compound	symmetry	system	method	WF [eV]
cubic NiSb₃	Im3̄, cubic	(211) face, Sb-terminated, with a half-occupied layer of Sb and Ni₂Sb₂ beneath	DFT-r2SCAN	4.54